DFT results

[HSE06] RbCa2ReN4 (Pmn21): calculated VBM–CBM gap = 4.0 eV
[HSE06] monoclinic yttrium magnesium vanadium oxide Y2MgVO6 (P21/c): calculated VBM–CBM gap = 3.0 eV
[HSE06] Sr4PbO6 (R-3c): calculated VBM–CBM gap = 3.5 eV
[r²SCAN] tetragonal Hf4MoAu3 intermetallic (P4/mmm): calculated VBM–CBM gap = 0.0 eV
[HSE06] KAgCoCl5 (C2/c): calculated VBM–CBM gap = 1.2 eV
[r2SCAN+rVV10] tetragonal Cs2CuI2Cl4 (I4/mmm): calculated VBM–CBM gap = 0.8 eV
[HSE06] triclinic barium indium fluoride Ba2InF8 (P-1): calculated VBM–CBM gap = 3.6 eV
[HSE06] triclinic barium vanadium fluoride Ba2V3F12 (P-1): calculated VBM–CBM gap = 0.6 eV
[r²SCAN] trigonal lanthanum scandium sulfide LaSc2S3 (P-3m1): calculated VBM–CBM gap = 0.0 eV
[HSE06] monoclinic Ge(NH2)2F2 (C2/m): calculated VBM–CBM gap = 5.8 eV
[HSE06] tetragonal Zr3SiO8 (I-42m): calculated VBM–CBM gap = 5.7 eV
[HSE06] trigonal sodium barium lanthanum chloride NaBaLaCl6 (P-31c): calculated VBM–CBM gap = 6.6 eV